Q: What does HISS give for an O vacancy near the o-Hf0.5Zr0.5O2(100)/a-SiO2 interface (interface 1, 3.0 Å deep in orthorhombic Hf0.5Zr0.5O2, 2 bonds to Hf and 2 to Zr) (remark: one site in one model; shallow levels aren't counted; a nearby site is lower; a lower state of another sort isn't counted)?
A: The favoured charge state with the Fermi level at the valence band edge of orthorhombic Hf0.5Zr0.5O2 is 2 e and the thermodynamically stable charge state at EF = E_CBM of orthorhombic Hf0.5Zr0.5O2 is -2 e.